DFT results

When Pt5S3Se5Te2 (P3m1) is calculated with r²SCAN-L (remark: doubtful: it includes the strain energy of another functional's geometry), the ΔE_f is -0.36 eV per atom.

When Ti3RuCd2 (P4/mmm) is calculated with r²SCAN, the total magnetic moment per atom is 0.02 μB per atom.

We ran PET-MAD-S 1.6 (machine-learned potential) on CuGeAsSe (R3m) and found that its atomic volume is 21.9 Å^3/atom.

When In2CO (I-42d) is calculated with LDA, the ΔE_f is -0.21 eV per atom.

We ran HSE on BaScSn (P4/nmm) (remark: without LO-TO splitting) and found that its top zone-centre optical mode is 209 cm-1.

When In2Ga3As2Sb3 (R3m) is calculated with PET-OMAD-S (machine-learned potential) (remark: without LO-TO splitting), the top zone-centre optical mode is 241 cm-1.

We ran GGA-PBEsol on In3Ga4P7 (R3m) and found that its effective mass of electrons is 0.08 m0.

When RbGdIn2I6 (R3) is calculated with HSE, the directionally averaged hole effective mass (harmonic mean) is 0.826 m0, the Hill shear modulus is 2.29 GPa, the Hill-averaged Young's modulus is 6.35 GPa, the elastic modulus C11 is 13.52 GPa, the elastic modulus C12 is 10.53 GPa and the elastic modulus C13 is 7.36 GPa.